DFT results

Calculations on BAl3PSb3 (R3m) with MS2 (remark: doubtful: it includes the strain energy of another functional's geometry) yield an enthalpy of formation of 0.17 eV/atom.

With DFT (PBEsol), we obtain for InSbSe₃ (Cc, No. 9) an enthalpy of formation of -0.31 eV/atom.

With hybrid DFT (HSE06), we obtain for Zr2Ru3NiSi2Ge (Amm2) an enthalpy of formation of -0.73 eV/atom.

With hybrid DFT (HSE06), we obtain for BeSe₂ (Pnnm, No. 58) an enthalpy of formation of -0.33 eV/atom.

With hybrid DFT (HSE06), we obtain for SrCaCuO₂F₂ (Cmcm, No. 63) an enthalpy of formation of -2.70 eV/atom.

With PBE+U, we obtain for Ca₃YCr₄O₁₂ (Pm, No. 6) an enthalpy of formation of -2.77 eV/atom.

With MACE-MPA-0 (machine-learned potential), we obtain for Y₅O₇ (C2/m, No. 12) an enthalpy of formation of -3.52 eV/atom.

With DFT (PBEsol), we obtain for Ti₆RhCu (I4/mmm, No. 139) an enthalpy of formation of -0.26 eV/atom.

With MS-PBEl, we obtain for La₂PdMgSb₂O₂ (P4̄m2, No. 115) (remark: doubtful: it includes the strain energy of another functional's geometry) an enthalpy of formation of -1.89 eV/atom.

Calculations on Ti₄IrAl₅ (P4/mmm, No. 123) with DFT (PBEsol) yield an enthalpy of formation of -0.51 eV/atom.

Calculations on Si₄SO₇ (R3, No. 146) with DFT (r2SCAN) (remark: doubtful: it includes the strain energy of another functional's geometry) yield an enthalpy of formation of -2.04 eV/atom.

With SevenNet-0 (machine-learned potential), we obtain for ZnMnSi (P4/nmm, No. 129) (remark: not the ground state) an enthalpy of formation of -0.10 eV/atom.

Calculations on TiRhCoGa (F4̄3m, No. 216) with SevenNet-0 (machine-learned potential) (remark: not the ground state) yield an enthalpy of formation of -0.70 eV/atom.

With HSE06+D3(BJ), we obtain for SiSe₂ (C222₁, No. 20) (remark: doubtful: it includes the strain energy of another functional's geometry) an enthalpy of formation of -0.31 eV/atom. Experiment gives SiSe2 (phase not stated) a formation enthalpy of -177.6 kJ/mol (single crystal, 298.15 K, fluorine combustion calorimetry).

With DFT (r2SCAN), we obtain for NbRu₅Al₄ (P4/mmm, No. 123) an enthalpy of formation of -0.69 eV/atom.

Calculations on PbIr₂S₆ (P3̄1m, No. 162) with DFT (PBEsol) yield an enthalpy of formation of -0.27 eV/atom.